Calculated properties

Formula; System; Theory; Remark; Result
H adlayer on the Al-terminated Al₃Ta(110) surface; slab cell with a surface area of 1.4 nm²; optB88-vdW//rev-vdW-DF2; not checked against measurements; "E_f per adsorbate at 0.7 nm⁻² (average, referenced to H₂(g)) 0.05 eV; E_f per adsorbate at 6.5 nm⁻² (average, referenced to H₂(g)) -0.12 eV; E_f per adsorbate at 8.6 nm⁻² (average, referenced to H₂(g)) -0.14 eV; E_f per adsorbate at 10.8 nm⁻² (average, referenced to H₂(g)) -0.14 eV; E_f per adsorbate at 12.9 nm⁻² (average, referenced to H₂(g)) -0.14 eV"
Si-terminated hexagonal MoSi₂(10-11) surface with a layer of adsorbed P atoms; slab cell with a surface area of 1.07 nm²; optB88-vdW//rev-vdW-DF2; not checked against measurements; "E_f per adsorbate at 0.9 nm⁻² (average, referenced to PH₃(g) and H₂(g)) -1.18 eV; E_f per adsorbate at 3.7 nm⁻² (average, referenced to PH₃(g) and H₂(g)) -1.02 eV; E_f per adsorbate at 5.6 nm⁻² (average, referenced to PH₃(g) and H₂(g)) -0.90 eV"
an adlayer of SiCl on Co(0001); 0.85 nm² cell; rev-vdW-DF2; "not checked against measurements; at best metastable in rev-vdW-DF2; a forced packing, past saturation"; "average formation energy ΔE_form per adsorbed species at 11.8 adsorbates/nm², with gaseous SiH₄, HCl and H₂ as references -1.41 eV; average formation energy ΔE_form per adsorbed species at 12.9 adsorbates/nm², with gaseous SiH₄, HCl and H₂ as references -1.01 eV"
Cp/HfN(100) (Hf/N-terminated); slab cell with a surface area of 1.54 nm²; optB88-vdW//rev-vdW-DF2; not checked against measurements; "E_f per adsorbate at 0.6 nm⁻² (average, referenced to CH₄(g) and H₂(g)) 3.82 eV; E_f per adsorbate at 1.3 nm⁻² (average, referenced to CH₄(g) and H₂(g)) 3.79 eV; E_f per adsorbate at 1.9 nm⁻² (average, referenced to CH₄(g) and H₂(g)) 3.76 eV; E_f per adsorbate at 2.6 nm⁻² (average, referenced to CH₄(g) and H₂(g)) 3.78 eV"
CH₃C adsorbed on Al/Co-terminated CoAl(110); slab cell with a surface area of 0.91 nm²; r²SCAN+rVV10//rev-vdW-DF2; "not checked against measurements; a forced packing, past saturation; the energy of spin polarization is rev-vdW-DF2's; the slab's lower magnetic state isn't used"; E_f per adsorbate at 9.9 nm⁻² (average, referenced to CH₄(g) and H₂(g)) 2.25 eV
an adlayer of atomic N on Ni/Si-terminated NiSi(111); 1.16 nm² cell; rev-vdW-DF2; "not checked against measurements; the surface itself rearranges; at best metastable in rev-vdW-DF2; lies above a mixture of thinner and denser layers in rev-vdW-DF2; may be far too high, as forms that rebuild the surface were set aside"; E_f per adsorbate at 13.0 nm⁻² (average, referenced to N₂(g)) -0.47 eV
adlayer of CoCp on Si-terminated CoSi2(111); slab cell with a surface area of 1.49 nm²; rev-vdW-DF2; not checked against measurements; E_form per adsorbate (mean, 4.7 nm⁻², reference states Co(s), CH₄(g), H₂(g)) 5.57 eV
atomic H adlayer on Mo/N-terminated β-Mo₂N(001); slab cell with a surface area of 1.08 nm²; optB88-vdW//rev-vdW-DF2; "not checked against measurements; at best metastable in rev-vdW-DF2"; "E_f per adsorbate at 16.7 nm⁻² (average, referenced to H₂(g)) -0.16 eV; E_f per adsorbate at 20.4 nm⁻² (average, referenced to H₂(g)) -0.09 eV; E_f per adsorbate at 22.2 nm⁻² (average, referenced to H₂(g)) -0.05 eV; E_f per adsorbate at 23.1 nm⁻² (average, referenced to H₂(g)) -0.01 eV"
layer of C adatoms on the (111) surface of Rh; slab cell with a surface area of 1.01 nm²; optB88-vdW//rev-vdW-DF2; -; E_f per adsorbate at 11.9 nm⁻² (average, referenced to CH₄(g) and H₂(g)) 2.55 eV
an adlayer of CuCp on Cu(111); 0.9 nm² cell; optB88-vdW//rev-vdW-DF2; not checked against measurements; "E_form per adsorbate (mean, 1.1 nm⁻², reference states Cu(s), CH₄(g), H₂(g)) 5.76 eV; E_form per adsorbate (mean, 3.3 nm⁻², reference states Cu(s), CH₄(g), H₂(g)) 5.60 eV; E_form per adsorbate (mean, 4.4 nm⁻², reference states Cu(s), CH₄(g), H₂(g)) 5.80 eV"
Cl adlayer on the Si-terminated NbSi₂(10-12) surface; slab cell with a surface area of 1.53 nm²; RPBE//rev-vdW-DF2; "not checked against measurements; the surface itself rearranges"; "E_f per adsorbate at 6.5 nm⁻² (average, referenced to Cl₂(g)) -1.79 eV; E_f per adsorbate at 7.8 nm⁻² (average, referenced to Cl₂(g)) -1.63 eV; E_f per adsorbate at 9.1 nm⁻² (average, referenced to Cl₂(g)) -1.47 eV; E_f per adsorbate at 11.1 nm⁻² (average, referenced to Cl₂(g)) -1.29 eV"
adlayer of Cp on Sc/Si-terminated ScSi(010) (axes c < a < b); slab cell with a surface area of 1.6 nm²; rev-vdW-DF2; "not checked against measurements; a forced packing, past saturation"; E_f per adsorbate at 5.6 nm⁻² (average, referenced to CH₄(g) and H₂(g)) 5.33 eV
N(CH₃)₂ adsorbate layer on the N termination of ε-TaN(10-11); slab cell with a surface area of 1.12 nm²; optB88-vdW//rev-vdW-DF2; "not checked against measurements; a forced packing, past saturation"; "average formation energy ΔE_form per adsorbed species at 6.3 adsorbates/nm², with gaseous CH₄, NH₃ and H₂ as references 0.97 eV; average formation energy ΔE_form per adsorbed species at 7.1 adsorbates/nm², with gaseous CH₄, NH₃ and H₂ as references 1.46 eV"
EtCp-covered Ru(0001); slab cell with a surface area of 1.02 nm²; rev-vdW-DF2; not checked against measurements; "E_f per adsorbate at 1.0 nm⁻² (average, referenced to CH₄(g) and H₂(g)) 4.53 eV; E_f per adsorbate at 2.0 nm⁻² (average, referenced to CH₄(g) and H₂(g)) 4.73 eV; E_f per adsorbate at 2.9 nm⁻² (average, referenced to CH₄(g) and H₂(g)) 4.93 eV; E_f per adsorbate at 3.9 nm⁻² (average, referenced to CH₄(g) and H₂(g)) 5.63 eV"
layer of F adatoms on the Si-terminated C49-TiSi₂(021) surface (a < c < b setting); slab cell with a surface area of 1.36 nm²; optB88-vdW//rev-vdW-DF2; "not checked against measurements; the surface itself rearranges; may be far too high, as forms that rebuild the surface were set aside"; "E_f per adsorbate at 13.3 nm⁻² (average, referenced to F₂(g)) -4.03 eV; E_f per adsorbate at 18.4 nm⁻² (average, referenced to F₂(g)) -3.99 eV"
adlayer of atomic H on Al/Cu-terminated θ-CuAl2(101); slab cell with a surface area of 1.41 nm²; r²SCAN+rVV10//rev-vdW-DF2; "not checked against measurements; the surface itself rearranges; lies above a mixture of thinner and denser layers in rev-vdW-DF2"; "E_f per adsorbate at 10.7 nm⁻² (average, referenced to H₂(g)) -0.17 eV; E_f per adsorbate at 12.8 nm⁻² (average, referenced to H₂(g)) -0.17 eV"
adlayer of TaCp on Si-terminated TaSi2(10-12); slab cell with a surface area of 1.53 nm²; RPBE//rev-vdW-DF2; "not checked against measurements; the surface itself rearranges; a forced packing, past saturation"; "E_form per adsorbate (mean, 4.6 nm⁻², reference states Ta(s), CH₄(g), H₂(g)) 6.74 eV; E_form per adsorbate (mean, 5.2 nm⁻², reference states Ta(s), CH₄(g), H₂(g)) 7.53 eV"
layer of Cl adatoms on the (111) surface of Ni; slab cell with a surface area of 0.85 nm²; rev-vdW-DF2; not checked against measurements; "E_f per adsorbate at 9.4 nm⁻² (average, referenced to Cl₂(g)) -1.84 eV; E_f per adsorbate at 10.6 nm⁻² (average, referenced to Cl₂(g)) -1.67 eV; E_f per adsorbate at 13.0 nm⁻² (average, referenced to Cl₂(g)) -1.12 eV"
I adlayer on the Al-terminated Al₃Ti(110) surface; slab cell with a surface area of 1.4 nm²; optB88-vdW//rev-vdW-DF2; "not checked against measurements; the surface itself rearranges"; E_f per adsorbate at 8.6 nm⁻² (average, referenced to I2(g)) -1.22 eV
N(CH₃)₂ on Ni-terminated delta-Ni₂Si(100), cell setting b < a < c; slab cell with a surface area of 1.05 nm²; RPBE//rev-vdW-DF2; not checked against measurements; "average formation energy ΔE_form per adsorbed species at 1.0 adsorbates/nm², with gaseous CH₄, NH₃ and H₂ as references 2.21 eV; average formation energy ΔE_form per adsorbed species at 1.9 adsorbates/nm², with gaseous CH₄, NH₃ and H₂ as references 2.22 eV; average formation energy ΔE_form per adsorbed species at 2.9 adsorbates/nm², with gaseous CH₄, NH₃ and H₂ as references 2.37 eV; average formation energy ΔE_form per adsorbed species at 3.8 adsorbates/nm², with gaseous CH₄, NH₃ and H₂ as references 2.45 eV; average formation energy ΔE_form per adsorbed species at 4.8 adsorbates/nm², with gaseous CH₄, NH₃ and H₂ as references 2.70 eV; average formation energy ΔE_form per adsorbed species at 5.7 adsorbates/nm², with gaseous CH₄, NH₃ and H₂ as references 3.05 eV"
an adlayer of CH on Si-terminated NiSi2(111); 1.15 nm² cell; r²SCAN+rVV10//rev-vdW-DF2; not checked against measurements; E_f per adsorbate at 0.9 nm⁻² (average, referenced to CH₄(g) and H₂(g)) 2.12 eV
OH/Mo₃Si(110) adlayer system with Si termination; slab cell with a surface area of 1.35 nm²; r²SCAN+rVV10//rev-vdW-DF2; not checked against measurements; "E_f per adsorbate at 0.7 nm⁻² (average, referenced to H₂O(g) and H₂(g)) -0.83 eV; E_f per adsorbate at 8.9 nm⁻² (average, referenced to H₂O(g) and H₂(g)) -0.95 eV"
adlayer of atomic Si on Ru/Si-terminated CsCl-type RuSi(110); slab cell with a surface area of 0.97 nm²; r²SCAN+rVV10//rev-vdW-DF2; not checked against measurements; "E_f per adsorbate at 1.0 nm⁻² (average, referenced to SiH₄(g) and H₂(g)) 0.08 eV; E_f per adsorbate at 10.3 nm⁻² (average, referenced to SiH₄(g) and H₂(g)) -0.29 eV; E_f per adsorbate at 12.3 nm⁻² (average, referenced to SiH₄(g) and H₂(g)) -0.30 eV; E_f per adsorbate at 14.4 nm⁻² (average, referenced to SiH₄(g) and H₂(g)) -0.25 eV"
Mo(110) slab with a CN adsorbate layer; slab cell with a surface area of 1.12 nm²; r²SCAN+rVV10//rev-vdW-DF2; -; "average formation energy ΔE_form per adsorbed species at 6.2 adsorbates/nm², with gaseous CH₄, NH₃ and H₂ as references 0.85 eV; average formation energy ΔE_form per adsorbed species at 7.1 adsorbates/nm², with gaseous CH₄, NH₃ and H₂ as references 0.91 eV"